With r²SCAN, we obtain for Mg2SiO4 in Fddd a D_calc of 2.43 g/cm³, a signed distance to the hull of all other phases (positive above) of 91 meV atom⁻¹ and a cohesive energy per atom of 5.77 eV/atom. Experimentally, Mg2SiO4 (forsterite, Pnma) has a density of 3.2 g/cm³ (specific gravity).
Calculations on Ti2Ni3As4 in Pm with r2SCAN+rVV10 yield a D_calc of 7.29 g/cm³, a signed distance to the hull of all other phases (positive above) of 23 meV atom⁻¹, a cohesive energy per atom of 4.75 eV/atom and a DOS at EF of 0.53 per eV per atom.